orthorhombic Hg$_{4}$S$_{3}$Te [#38] by r²SCAN+D3(BJ)-ATM => E$_{form}$ -0.2 eV atom⁻¹
tetragonal RhMo$_{2}$Ta$_{3}$ [#123] by SG4 (remark: doubtful: it includes the strain energy of another functional's geometry) => E$_{form}$ -0.3 eV atom⁻¹
tetragonal PdRb$_{2}$H$_{4}$ [#136] by optB86b-vdW => E$_{form}$ -0.3 eV atom⁻¹
tetragonal Na$_{6}$S$_{2}$Se [#139] by PBEsol+D3 (remark: doubtful: it includes the strain energy of another functional's geometry) => E$_{form}$ -1.1 eV atom⁻¹
GeSn3 [Cmme] by DFT (PBEsol) => E$_{form}$ 0.1 eV atom⁻¹
monoclinic Ti$_{2}$WO$_{6}$ [#5] by MS-B86bl (remark: doubtful: it includes the strain energy of another functional's geometry) => E$_{form}$ -2.3 eV atom⁻¹
cubic AgCu$_{2}$ [#227] by rMS-RPBEl => E$_{form}$ 0.1 eV atom⁻¹
orthorhombic Mg$_{5}$TeSe$_{4}$ [#71] by optB86b-vdW (remark: doubtful: it includes the strain energy of another functional's geometry) => E$_{form}$ -1.2 eV atom⁻¹
tetragonal PtRuSc$_{2}$ [#123] by vdW-DF-cx => E$_{form}$ -1.0 eV atom⁻¹
tetragonal ScFe$_{2}$WN [#123] by DFT (PBEsol) => E$_{form}$ -0.2 eV atom⁻¹
tetragonal Li$_{3}$SbTe$_{4}$ [#121] by DFT (PBEsol) => E$_{form}$ -0.5 eV atom⁻¹
Al2BiSbO8 [Immm] by hybrid DFT (HSE06) => E$_{form}$ -1.9 eV atom⁻¹
trigonal Al$_{2}$Hf$_{4}$CB [#164] by MS-PBEl => E$_{form}$ -0.5 eV atom⁻¹
tetragonal Pt$_{3}$Pd$_{3}$La$_{4}$Ca$_{2}$ [#139] by optB88-vdW (remark: doubtful: it includes the strain energy of another functional's geometry) => E$_{form}$ -1.0 eV atom⁻¹
MgSn5Te6 [C2/m] by optB86b-vdW (remark: doubtful: it includes the strain energy of another functional's geometry) => E$_{form}$ -0.4 eV atom⁻¹
rhombohedral Al$_{2}$PAs [#166] by hybrid DFT (HSE06) => E$_{form}$ -0.3 eV atom⁻¹
orthorhombic PdScSi [#62] by MS1 (remark: doubtful: it includes the strain energy of another functional's geometry) => E$_{form}$ -1.0 eV atom⁻¹
Mg2NbO3 [C2/m] by LAK (remark: doubtful: it includes the strain energy of another functional's geometry) => E$_{form}$ -2.3 eV atom⁻¹
orthorhombic W$_{2}$ScB$_{4}$ [#71] by DFT (r2SCAN) => E$_{form}$ -0.7 eV atom⁻¹
rhombohedral Bi$_{2}$SnZn [#160] by hybrid DFT (HSE06) => E$_{form}$ 0.0 eV atom⁻¹
tetragonal In$_{4}$AuPtSc$_{6}$ [#139] by SG4 => E$_{form}$ -0.7 eV atom⁻¹
tetragonal In$_{5}$P$_{2}$Bi$_{3}$ [#119] by DFT (LDA) (remark: doubtful: it includes the strain energy of another functional's geometry) => E$_{form}$ 0.0 eV atom⁻¹
tetragonal AlTi$_{3}$N [#127] by WC (remark: doubtful: it includes the strain energy of another functional's geometry) => E$_{form}$ -1.2 eV atom⁻¹
CdGa2Se4 [P-42m] by AM05 => E$_{form}$ -0.6 eV atom⁻¹